Compound	Symmetry	Case	Method	Remark	Result
amorphous InGaZnO4 of low density (4.75 g/cm³)	-	In atom (bonded to 4 O at 2.04 to 2.14 Å), defect-free, quenched sample 4	r²SCAN	such values missed their lab check, which had only other elements; a learned potential made the glass	nuclear quadrupole interaction constant C_Q(¹¹⁵In) 194 MHz; quadrupolar asymmetry parameter η<sub>Q</sub> 0.38
V- and N-doped o-HfO<sub>2</sub> (Pca2₁), V on 3.12% of cation sites and N on 1.56% of anion sites	-	cell and ions relaxed to zero stress, single Hf<sub>31</sub>VO<sub>63</sub>N SQS cell	r2SCAN+rVV10	-	density 10.377 g/cm³; effective phonon frequency of the polar modes 304 1/cm
PF<sub>3</sub> on P-precovered Ru(0001) (5.9 P/nm²)	-	periodic surface cell of 1.02 square nanometres	RPBE//rev-vdW-DF2	the same calculation in rev-vdW-DF2 missed its lab check on clean surfaces; the surface itself rearranges; an adsorbed state may be short-lived	adsorption energy E<sub>ads</sub> (negative = bound) -0.51 eV; adsorption energy relative to that on the clean surface (positive = destabilized) 0.70 eV
amorphous Al2O3 with 7.2 OH per nm²	-	reaction [C2H5O]* + Hf(NMe2)4 → NMe2* + [C2H5O]Hf(NMe2)3 (Hf(NMe2)4 = tetrakis(dimethylamido)hafnium) at a full inhibitor layer of ethanol (bound by EtOH + OH* → C2H5O* + H2O; 5.4 per nm²), 1.11 nm² cell	optB88-vdW//r2SCAN+rVV10	not checked against measurements; in the adsorbed product the ligand only bridges to the surface; one patch of a glass that a learned potential made; the slab has a lower form	energy change of reaction from isolated reactants to adsorbed products -0.21 eV
the reaction Mo((CH3)3CN)2Cl* → Mo((CH3)3CN)2* + Cl* on Mo(110)	-	-	rev-vdW-DF2	this method missed its lab check; the barrier may be too low, as DFT didn't follow the whole path	reaction barrier measured from the adsorbed reactant 0.18 eV
gaseous tetrakis(diethylamido)hafnium (Hf(NEt2)4)	-	Hf atom (bonded to 4 N), isolated molecule	r2SCAN ΔSCF on r2SCAN+rVV10 geometries	its lab check passed, but lacked some of these elements; less sure for a transition metal in a compound	Hf 4f7/2 CLS relative to Hf coordinated to 4 Cl in an isolated HfCl<sub>4</sub> molecule -4.22 eV; initial-state component of the Hf 4f7/2 binding energy shift with respect to Hf coordinated by 4 Cl atoms in gaseous HfCl<sub>4</sub> -3.67 eV; final-state term of ΔBE(Hf 4f7/2) vs. gas-phase HfCl<sub>4</sub> (reference Hf bonded to 4 Cl) -0.55 eV
gaseous SiF3(NSi2H6)	-	NSi2H6: disilylamido	PBE0-D3(BJ)	-	molecular dipole moment 2.11 D; energy of the highest occupied molecular orbital -8.49 eV; calculated HOMO-LUMO separation 7.78 eV; zero-point vibrational energy 176.4 kJ mol⁻¹; standard entropy S° at 298 K 415 J/(mol K); harmonic wavenumber of the strongest infrared band 915 1/cm
O loss from CH<sub>3</sub>O* to give CH<sub>3</sub>* and O* on Si-terminated C49-TiSi<sub>2</sub>(021) (a axis shortest, b axis longest)	-	-	rev-vdW-DF2	this method missed its lab check	reaction barrier measured from the adsorbed reactant 1.50 eV
N dangling bond (backed by two Si) near the interface of Si<sub>3</sub>N<sub>4</sub> on Si(001)	-	distance from interface 2 into the Si: 0.1 Å	TASK	one site in one model; shallow levels aren't counted	q for all E<sub>F</sub> within the Si band gap -1 e
Nb/o-ZrO<sub>2</sub>/Nb stack in short circuit ((001)-oriented Pca2_1 film, (110)-oriented metal)	-	8 cation planes thick, bcc Nb strained to fit the film, abrupt single-domain model, polarization counted from cubic fluorite, at the interface that the polarization points toward	r2SCAN+rVV10	not checked against measurements; the film reconstructed here	area-normalised count of contacts from film oxygen to electrode niobium 18.8 per nm²; shortest distance from a film oxygen atom to an electrode niobium atom 2.11 Å; mean interfacial bond length between film O and electrode Nb 2.24 Å; area-normalised count of contacts from film zirconium to electrode niobium 30.0 per nm²; shortest distance from a film zirconium atom to an electrode niobium atom 2.90 Å; mean interfacial bond length between film Zr and electrode Nb 3.29 Å
gas-phase dissociation LaMe2⁻ → LaMe + CH3⁻	-	-	ωB97M-V//ωB97X-D3(BJ)	not checked against measurements	dissociation energy at 0 K 3.26 eV
elementary step CHNCH* → HCN* + CH* on CoAl(110) with mixed Al/Co termination	-	-	rev-vdW-DF2	this method missed its lab check	reaction barrier measured from the adsorbed reactant 0.50 eV
gas-phase reaction WCl3(OH)3 → WCl3(OH)2 + OH	-	-	a collision-limit estimate on ωB97M(2)//PBE0-D3(BJ)	not checked against measurements	log10 of an upper bound on the high-pressure rate constant in s⁻¹ at 200 °C -14.3; log10 of an upper bound on the high-pressure rate constant in s⁻¹ at 300 °C -8.6; log10 of an upper bound on the high-pressure rate constant in s⁻¹ at 400 °C -4.6
the reaction Ta(CH3OH)(NH2)* → Ta(NH2)* + CH3OH* on N-terminated ε-TaN(10-11)	-	-	optB88-vdW//rev-vdW-DF2	the same calculation in rev-vdW-DF2 missed its lab check	reaction barrier measured from the adsorbed reactant 0.70 eV
TiO<sub>2</sub>:Er (rutile, 2 Er_Ti + 1 V_O in 12 f.u.)	-	Pm-symmetry configuration, lowest in energy of those found, stress σ = 0	DD-PBE0 on r2SCAN+rVV10 geometries	not checked against measurements; the rutile cell can't hold a distortion that may lower it; its symmetry isn't settled; 4f levels left out	calculated band gap 3.55 eV
amorphous In-Zn oxide (In:Zn = 2:1)	-	In atom (bonded to 6 O; 3.77 Å from the defect) at interstitial H (charge -1; as H on metal; nearest metals In at 1.8 Å, In at 2.1 Å, In at 2.7 Å, Zn at 3.1 Å and Zn at 3.4 Å)	HSE06 on r2SCAN geometries	such values missed their lab check, which had only other elements; a learned potential made the glass; usually not the lowest form at this charge	nuclear quadrupole interaction constant C_Q(¹¹⁵In) -235 MHz
Ag_1 on Ti(0001)	-	-	RPBE	the same calculation in r2SCAN+rVV10 missed its lab check on metal adatoms	adsorption energy referenced to the isolated gas-phase atom (negative if bound) -2.405 eV
β-Si<sub>3</sub>N<sub>4</sub> (0001), clean surface	-	etch step CF4(g) → CF2 (on 1 N) + 2 F (each on 1 Si) (CF4 breaking its C-F bond), in-plane supercell area: 1.50 nm2	r2SCAN+rVV10	the surface is metastable, as it has a lower form	QTAIM charge of the reacting Si atom in the transition state 3.05 e; QTAIM charge of the reacting N atom in the transition state -2.26 e; QTAIM charge of the reacting C atom in the transition state 2.38 e; QTAIM charge of the reacting F atom in the transition state -0.85 e
[Mn(C<sub>4</sub>H<sub>4</sub>O<sub>6</sub>)(H<sub>2</sub>O)<sub>3</sub>] (solvent: water)	-	octahedral, sextet, ligand bound by 1 alcohol OH and 2 carboxyl O, protonated at alcohol O and coordinated alcohol O; ligand, in any protonation state: L-tartrate	ωB97M-V/SMD//B3LYP-D4 with no outer waters	-	lowest Mn–O(carboxyl) Wiberg bond index 0.18; max WBI(Mn–O_carboxyl) 0.19; Wiberg bond order from Mn to the ligand's alcohol OH 0.12; lowest Mn–O(H2O) WBI 0.14; highest WBI among the Mn–H2O bonds 0.15
coincidence interface of C54 TiSi2(001) with Ta-terminated WC-type TaN(0001)	-	7:19 surface cell match, 4.2° rotation, TaN strained by -1.2% and -1.8%, a < b < c setting	r²SCAN	this method missed its lab check; an idealized interface	work of adhesion, W<sub>ad</sub> 4.22 J/m^2
hydroxylated monoclinic HfO2(-111), with 2.3 terminal OH and 2.3 bridging OH per nm²	-	reaction (O)2Hf(NEtMe)2* + H2O → (O)2Hf(NEtMe)(OH)* + HNEtMe (co-reactant's ligand exchange; following O-H* + Hf(NEtMe)4 → O-Hf(NEtMe)3* + HNEtMe and then O-H* + O-Hf(NEtMe)3* → (O)2Hf(NEtMe)2* + HNEtMe; the grafted Hf is bonded to three O of the surface), 1.31 nm² cell	HSE06-D3(BJ)//r2SCAN+rVV10	r2SCAN+rVV10 missed its lab check on barriers	forward reaction barrier from the adsorbed state 0.82 eV; apparent barrier referenced to separated reactants -0.45 eV; activation energy of the reverse reaction starting from the adsorbed products 0.77 eV; energetic span of the reaction path, desorption included (largest rise from any state to a later one) 1.42 eV
amorphous In-Ga-Zn oxide (In:Ga:Zn = 3:2:1)	-	O atom (bonded to 2 Ga and 2 Zn; 3.95 Å from the defect) at an O vacancy (charge 0; the missing O was bonded to 2 In and 2 Ga; nearest metals In at 1.9 Å, Ga at 2.2 Å, In at 2.3 Å, Ga at 2.4 Å and In at 2.9 Å)	r²SCAN	such values missed their lab check; a learned potential made the glass	oxygen-17 quadrupolar coupling C_Q 2.12 MHz; quadrupolar asymmetry parameter η<sub>Q</sub> 0.27
MgO	Fm-3m	As on O's site	HSE	-	shortest As–O separation, defect charge +5 1.74 Å; off-center displacement of As (charge state +5) 1.41 Å; shortest As–O separation, defect charge +4 1.77 Å; off-center displacement of As (charge state +4) 1.50 Å; shortest As–O separation, defect charge +3 1.83 Å; off-center displacement of As (charge state +3) 1.43 Å
amorphous indium gallium zinc oxide (In:Ga:Zn = 2:1:3 in atomic ratio) with interstitial hydrogen	-	charge +1 (hydroxyl), O–Zn bond lengths 2.01, 2.02 and 2.04 Å, H to next O 1.95 Å	r²SCAN	a learned potential made the glass; this method's wavenumbers just missed their lab check	harmonic O-H stretching frequency 3458 1/cm; interatomic distance of the O–H bond 0.979 Å; Q<sub>B</sub>(H) 0.61 e